First-principles data

When WTi2S5Te (P3m1, trigonal) is calculated with rVV10, the E_form is -1.01 eV/atom.
When CsCaCl3 (P4/mbm) is calculated with r2SCAN meta-GGA, the E_form is -2.63 eV/atom.
When ZrIrAl (P6_3/mmc, hexagonal) is calculated with SCAN+rVV10, the E_form is -0.87 eV/atom.
We ran vdW-DF-C09 on ZnCdSe2 (P-4m2, tetragonal) and found that its E_form is -0.55 eV/atom.